Computed values

1. BHCl2/Mo(110): rev-vdW-DF2 zero-point energy change on adsorption 0 eV, net Bader charge on the adsorbate -0.82 e, work function change on adsorption (one adsorbate per 1.12 nm²) -0.17 eV, highest harmonic wavenumber of the adsorbate 1939 cm-1
2. amorphous HfO2 with 6.7 OH per nm², full inhibitor layer of acetylacetone (enol) (bound by Hacac + OH* → C5H7O2* + H2O), 1.19 nm² cell, 3.3 molecules per nm²: HSE06-D3(BJ)//r²SCAN+rVV10 (remark: r2SCAN+rVV10 missed its lab check on layers' densities and losses; one patch of a glass that a learned potential made) mean reaction energy per molecule -0.60 eV, reaction energy of putting back the most weakly held molecule -0.35 eV
3. orthorhombic Pca2_1 Hf0.5Zr0.5O2 with Al and Sc on 6.25% and 6.25% of the cation sites and compensating V_O on 3.12% of the O sites, zero stress, single Hf14Zr14Al2Sc2O62 SQS, homogeneous polarization switching via Pbcm, O ions crossing the cation planes: HSE06 on r²SCAN+rVV10 geometries (remark: a more distorted form of the stress-free polar phase is lower) theoretical band gap (at the transition state) 4.71 eV
4. amorphous SiO2 with 4.1 OH per nm², reaction Ru(tmm)(CO)3 → Ru(tmm)(CO)2* + CO (Ru(tmm)(CO)3 = tricarbonyl(trimethylenemethane)ruthenium) at a full inhibitor layer of 1,3-dimethylimidazol-2-ylidene (bound by IMe + H* → C5H9N2*; 0.7 per nm²), 1.45 nm² cell, gas at 10 Pa: transition-state theory on optB88-vdW//r²SCAN+rVV10 (remark: not checked against measurements; from a constrained structure, not a true saddle; one patch of a glass that a learned potential made; the slab has a lower form; with estimated vibrations) log10 of the net rate per site in s⁻¹, ignoring competing reactions (150 °C) -11.0, log10 of the net rate per site in s⁻¹, ignoring competing reactions (250 °C) -9.2, log10 of the net rate per site in s⁻¹, ignoring competing reactions (350 °C) -8.0
5. TiSi2 (titanium disilicide) in Fddd, Ga dissolved, chemical potentials bounded by the elemental phases or spontaneous vacancy formation, competing compounds not considered: optB86b-vdW on r²SCAN geometries (remark: not checked against measurements) equilibrium activation energy of diffusion as an interstitial, from its most stable site (Ti-rich) 3.50 eV, equilibrium activation energy of diffusion as an interstitial, from its most stable site (Si-rich) 2.67 eV
6. reaction Si(CH3)3(N(C(CH3)(NCH(CH3)2))(CH(CH3)2))* → iPr-amd* + Si(CH3)3* on Cu(111), iPr-amd: N,N'-diisopropylacetamidinate: rev-vdW-DF2 (remark: the surface itself rearranges) N-Si distance in the transition state (breaking bond) 2.47 Å, magnitude of the transition state's imaginary frequency (rigid slab) 166 cm-1, net Bader charge on the adsorbate in the transition state -0.20 e, zero-point correction to the forward barrier -0.01 eV
7. diamond cubic silicon, substitutional zinc atom, charge 0, spin 1, about C3v symmetry, nucleus: Si with 4 Si at 2.35 to 2.37 Å, 3.84 Å from the atom with the most spin, mean of 6 alike: DD-PBE0 on HSE06 geometries (remark: the ground state is unsure; sensitive to the k-mesh) net spin on the atom (in its Voronoi cell) 0.036 electrons
8. gaseous ZrOF⁻, singlet, anion of: fluorooxozirconium: r²SCAN-D4//ωB97X-D3(BJ) electronic energy of the triplet relative to the singlet 0.29 eV
9. a-InGaZnO (In:Ga:Zn = 1:1:2), O atom (bonded to 4 In at 2.15 to 2.41 Å), sample 3, generated by quenching, no defect introduced: LAK on r²SCAN geometries (remark: such values missed their lab check; a learned potential made the glass) quadrupole coupling C_Q of ¹⁷O -1.79 MHz
10. 4H-silicon carbide, interstitial nitrogen adjacent to interstitial nitrogen, polytype 4H, defect charge 0, local symmetry C1: DFT-r2SCAN bond length N-C (the shortest at the defect) 1.431 Å, bond length N-C (the 2nd shortest at the defect) 1.459 Å, net spin moment 0 μB
11. gas-phase dissociative ionization e⁻ + InHMeCl → InHCl⁺ + CH3 + 2 e⁻: ωB97M-V//ωB97X-D3(BJ) (remark: not checked against measurements) thermochemical threshold energy at 0 K 10.08 eV
12. antiparallel bilayer of WSe2 in AbA CbC stacking, anion positions in capital letters, lowest atomic plane first: rev-vdW-DF2 with spin-orbit coupling (remark: not checked against measurements) theoretical band gap 1.18 eV
13. adsorption structure of BCl3 on bare, non-hydroxylated m-ZrO2(-111), adsorbed as the whole molecule, 0.75 per square nanometre: r²SCAN+rVV10 shortest bond from adsorbate Cl to surface Zr 2.70 Å, shortest bond from adsorbate B to surface O 1.37 Å, largest change in B-Cl bond length on adsorption 0.271 Å
14. a-InGaZnO (In:Ga:Zn = 2:2:1), O atom (bonded to 3 Ga; 3.24 Å from the defect) at interstitial H (charge -1; as a hydroxyl; nearest metals Zn at 2.4 Å, Ga at 2.5 Å, In at 2.5 Å, In at 3.0 Å and Ga at 3.2 Å): DFT-r2SCAN (remark: such values missed their lab check; a learned potential made the glass; it may ionize in a larger cell; metals trap two of the electrons, and in HSE06 such forms are almost never as stable as charge +1) quadrupole coupling C_Q of ¹⁷O 5.79 MHz, field-gradient asymmetry η 0.34
15. low-density a-InGaZnO4 model with ρ = 5.53 g·cm⁻³, In atom (neighbours O at 2.01, 2.02, 2.10 and 2.24 Å; nearest metal Zn at 3.09 Å; 2.17 Å from the defect) at an O vacancy (charge +2; the missing O was bonded to 2 In and 1 Ga; nearest metals In at 2.2 Å, Ga at 2.3 Å, In at 2.4 Å, In at 3.3 Å and Ga at 3.6 Å): DFT-r2SCAN (remark: such values missed their lab check, which had only other elements; a learned potential made the glass) quadrupole coupling C_Q of ¹¹⁵In 400 MHz, field-gradient asymmetry η 0.70
16. removal of one neutral chlorine atom from gaseous WCl3Br⁻ to leave WCl2Br⁻: ωB97M-V//ωB97X-D3(BJ) (remark: not checked against measurements) dissociation energy at 0 K 4.22 eV
17. bare NiAl(110), surface Ni atom (bonded to 6 Al and 4 Ni, and to O of the adsorbate; 0.2 Å below the adsorbate-free surface's top heavy atom; one of 2 alike) beside reacted O2 (split into 2 × O (on Al and Ni)), coverage 1.08 per nm²: r²SCAN ΔSCF on r²SCAN+rVV10 geometries (remark: its lab check passed, but had no case like this; other products may be lower) core-level Ni 2p3/2 binding energy (from the Fermi level, calibrated to one measured line) 852.50 eV, core-level Ni 2p3/2 binding-energy shift (relative to the substrate's own line) -0.38 eV, initial-state part of the Ni 2p3/2 shift (relative to the substrate's own line) -0.16 eV, final-state (screening) part of the Ni 2p3/2 shift (relative to the substrate's own line) -0.22 eV
18. process MoOF(g) + e⁻ → MoF(g) + O⁺(g) + 2e⁻: r²SCAN-D4//ωB97X-D3(BJ) (remark: not checked against measurements) thermochemical threshold energy at 0 K 20.20 eV
19. reaction of [Pt(H2O)4]²⁺ with C3H4N2 in water to give [Pt(C3H4N2)(H2O)3]²⁺ and H2O, ligand, in any protonation state: imidazole: r²SCAN-D4/SMD//B3LYP-D4 with 12 explicit outer waters (remark: the same calculation in ωB97M-V/SMD missed its lab check; the method's mean absolute error on like measurements is 1.9 log units) log10 of the binding constant at 25 °C 11.7
20. Si-O acid hydrolysis of SiF3-OSi(NH2)3 (SiON cluster model) by H3O⁺(aq), extra explicit waters: 3, etchant: 1 M, mechanism: associative: ωB97M-V/C-PCM//B3LYP-D4 (remark: this method missed its lab check) Gibbs energy of the reactant complex relative to the separated reactants (25 °C) -8.5 kJ/mol, Gibbs energy of the first intermediate relative to the separated reactants (adduct, 25 °C) -12.4 kJ/mol, Gibbs energy of the second intermediate relative to the separated reactants (adduct, 25 °C) -21.2 kJ/mol, Gibbs energy of the third transition state relative to the separated reactants (H transfer, 25 °C) 6.0 kJ/mol, Gibbs energy of the third intermediate relative to the separated reactants (adduct, 25 °C) 3.2 kJ/mol, Gibbs energy of the fourth transition state relative to the separated reactants (Si-O breaks, 25 °C) 3.6 kJ/mol
21. Th segregated to the coincidence interface between Ir(111) and TiN(001), most stable site, solute coverage 1 atom per 1.02 nm², 16:11 coincidence cell, 4.3° rotation, TiN strained 3.6% and 0.3%: DFT-r2SCAN (remark: an idealized interface, with no sites tried inside the TiN) shortest Th-N distance from the solute 2.37 Å, shortest Th-Ir distance from the solute 2.81 Å, shortest Th-Ti distance from the solute 3.21 Å, Bader charge of the Th solute 1.76 e, Hirshfeld magnetic moment of the Th solute 0.00 μB, Voronoi volume of the Th solute 16.5 Å³
22. bcc W(110)/N (12.3 atoms/nm²)/bcc W(110) interface, bottom-to-top order, close-packed directions parallel: r²SCAN + Landauer transport (remark: this method missed its lab check on sharp joins of pure metals; an idealized interface) specific resistance 1.42 fΩ m², mean electron reflection probability 53.3 %, Landauer conductance per area 0.3740 ×10¹⁵ S/m²
23. amorphous oxide of In and Zn in the atomic ratio 1:3, O vacancy (charge +1; the missing O was bonded to 4 Zn; nearest metals Zn at 1.7 Å, Zn at 2.0 Å, Zn at 2.4 Å, Zn at 2.5 Å and Zn at 3.4 Å): LAK on r²SCAN geometries (remark: not checked against measurements; a learned potential made the glass; this form is never the stable one in HSE06) standard deviation of the whole ESR pattern from In, Ga and H hyperfine splittings 14.9 mT, standard deviation of the whole ESR pattern from In, Ga and H hyperfine splittings (without the nucleus that adds most) 8.1 mT, participation ratio of the spin (as a share of a cell of about 150 atoms) 0.073
24. NiSi2 in Fm-3m, free-standing 1.14 nm thick (110) film, 6 atomic layers: RPBE on rescaled r²SCAN geometries (remark: not checked against measurements) excess energy over the bulk crystal (0 K) 0.137 eV/atom, excess energy per nominal surface area (0 K) 0.93 J/m²